Q: What does r2SCAN give for the (010) surface of Ag5Cu4 in Fmmm, orthorhombic (6.1 Å thick film)?
A: The surface energy γ is 1.23 J m-2.